r2SCAN run on CuIr5S8 [F-43m] finished: Vzz(Cu) = 0.00 ×10²¹ V/m²
r2SCAN run on ZrCrAs2 [P-3m1] finished: density of electronic states at εF = 0.38 per eV per atom
r2SCAN run on Hf3Ni2Cu3 [P-62m] finished: width of the hyperbolic frequency range = 0.00 eV, mean interband ε″ (800–2500 nm) = 47
r²SCAN shifted to the HSE06 gap with spin–orbit coupling run on Zr2Ru3Bi2 [R3m] finished: theoretical E_onset − Eg = 0.15 eV, direct absorption edge (α = 10 μm⁻¹) = 1.34 eV, direct absorption coefficient at 589 nm = 49 per μm, theoretical maximum power conversion efficiency of a 0.5 μm thick solar cell from direct absorption = 18.9 %
r2SCAN run on Tb(SeO3)Cl [Pnma] finished: average QTAIM atomic volume of Tb = 14.2 Å³, average QTAIM atomic volume of Se = 16.6 Å³, average QTAIM atomic volume of Cl = 33.7 Å³, average QTAIM atomic volume of O = 16.0 Å³
r2SCAN run on MgTiPtZn [F-43m] finished: dNN(Mg–Zn) = 2.70 Å, dNN(Ti–Pt) = 2.70 Å
r²SCAN+rVV10 shifted to the HSE06 gap run on Tl2Ag2HfSe4 [C2/m] finished: theoretical E_onset − Eg = 0.23 eV, direct absorption edge (α = 10 μm⁻¹) = 2.20 eV, direct absorption coefficient at 589 nm = 5.7 per μm, theoretical maximum power conversion efficiency of a 0.5 μm thick solar cell from direct absorption = 24.3 %
r2SCAN run on TiCuZn11 [C2/m] finished: average QTAIM atomic volume of Ti = 13.2 Å³, average QTAIM atomic volume of Cu = 13.1 Å³, average QTAIM atomic volume of Zn = 14.3 Å³
r2SCAN run on Zr2ZnAl [I4/mmm] finished: width of the hyperbolic frequency range = 0.00 eV, mean interband ε″ (800–2500 nm) = 34
r2SCAN run on LuNi5Sn [Pnma] finished: Vzz(Lu) = 9.98 ×10²¹ V/m², Lu-site field-gradient asymmetry parameter = 0.07, absolute value of eQV_zz/h at the lutetium nucleus = 842 MHz, highest-frequency Lu NQR line = 180 MHz, Vzz(Sn) = -7.24 ×10²¹ V/m², Sn-site field-gradient asymmetry parameter = 0.88
r2SCAN run on calcite CaCO3 [R-3c] finished: density of states effective mass for electrons = 3.4 mₑ, effective density of states in the conduction band at 300 K = 1.6e+20 cm⁻³, CB1–CB2 separation = 0.00 eV, hole effective mass = 3.3 mₑ, DOS effective mass m*_DOS (holes) = 8.6 mₑ, hole effective density of states (Nv) at 300 K = 6.3e+20 cm⁻³
r²SCAN+rVV10 run on NbNiTe2 [P2_1/c] finished: unscreened plasma frequency = 1.79 eV, rms Fermi velocity ⟨v_F²⟩^(1/2) = 2.62 ×10⁵ m/s, λ × ρ0 = 43.2 ×10⁻¹⁶ Ω m², minimum plasma energy ħω_p = 1.17 eV, ħω_p (max) = 2.56 eV, electrical resistivity times electron mean free path (ρ·λ) for transport along the best axis = 23.3 ×10⁻¹⁶ Ω m²
r²SCAN shifted to the HSE06 gap run on InS [R3m] finished: theoretical E_onset − Eg = 0.75 eV, direct absorption edge (α = 10 μm⁻¹) = 2.09 eV, direct absorption coefficient at 589 nm = 12 per μm, theoretical maximum power conversion efficiency of a 0.5 μm thick solar cell from direct absorption = 13.8 %
r²SCAN+rVV10 run on HgNpSnBr6 [P312] finished: dNN(Np–Br) = 2.78 Å, dNN(Sn–Br) = 2.96 Å, dNN(Hg–Br) = 3.42 Å
r²SCAN+U+rVV10 run on C2H20CuLi2N6O22P6 [P-1] finished: magnetic polarization J = 0.020 T
r2SCAN run on LiNbO3-type LiReO3 finished: magnetic moment = 0.00 μ_B/atom